Simulation summary

Formula & Space group & Theory & Volume [Å³/atom] \\
\hline
NbPt2Al3 & P4/mmm & PET-OMAD-S (machine-learned potential) & 15.0 \\